Crystal, System, Theory, Remark, Etch product desorption energy [eV]
"fluorinated α-Al2O3(0001), with 10.2 F per nm²", "reaction Al(OCH3)3* → Al vacancy + Al(OCH3)3(g) at a top Al atom (originally bonded to 3 F and 3 O), in a rebuilt form of the surface, 1.37 nm² cell", RPBE//r2SCAN+rVV10, "not checked against measurements; the starting site has a lower form; the surface has many rebuilt forms, and lower ones may exist", 4.07
α-AlF3(01-12) with one extra AlF3 formula unit, "reaction Al(TMEDA)* + 3 F* → AlF3(TMEDA)(g) (TMEDA = tetramethylethylenediamine) at the added Al atom (originally bonded to 5 F), 1.92 nm² surface cell", rev-vdW-DF2//r2SCAN+rVV10, not checked against measurements, 3.45
m-HfO2(-111) fluorinated to 18.3 F per nm², "reaction Hf(acnac)2* + 2 F* → Hf vacancy + HfF2(acnac)2(g) (acnac = 4-iminopent-2-en-2-olate) at a top Hf atom (originally bonded to already come out onto the surface, 6.3 Å from its site, and has 6 F), surface: rebuilt, cell area: 1.31 nm²", ωB97M-V//r2SCAN+rVV10, "not checked against measurements; the surface has many rebuilt forms, and lower ones may exist; the surface is metastable, as it has a lower form", 4.39
β-phase ZrF4(100), "reaction Zr(hfac)2* + 2 F* → Zr vacancy + ZrF2(hfac)2(g) at a top Zr atom (originally bonded to 6 F), 1.54 nm² surface cell", r2SCAN+rVV10, not checked against measurements; crowded by its periodic images, 3.58
(10-14) surface of NiCl2, "reaction Ni(CNCH3)2* + 2 Cl* → Ni vacancy + NiCl2(CNCH3)2(g) at a top Ni atom (originally bonded to 5 Cl), 1.44 nm² surface cell", rev-vdW-DF2//r2SCAN+rVV10, not checked against measurements; another spin state is close in energy, 1.56
β-phase ZrF4(-111), "reaction ZrBr3* + F* → Zr vacancy + ZrFBr3(g) at a top Zr atom (originally bonded to 6 F), 1.80 nm² surface cell", rev-vdW-DF2//r2SCAN+rVV10, not checked against measurements; a state may be metastable, 1.29
(100) surface of HfF4, "reaction Hf(PEt3)* + 4 F* → Hf vacancy + HfF4(PEt3)(g) at a top Hf atom (originally bonded to 6 F), 1.52 nm² surface cell", ωB97M-V//r2SCAN+rVV10, not checked against measurements, 4.68
"fluorinated wurtzite ZnO(10-10), with 11.9 F per nm²", "reaction Zn(C2H5)* + F* → Zn vacancy + ZnF(C2H5)(g) at a top Zn atom (originally bonded to 4 F and 1 O), 1.34 nm² cell", RPBE//r2SCAN+rVV10, "not checked against measurements; the surface is metastable, as it has a lower form", 0.33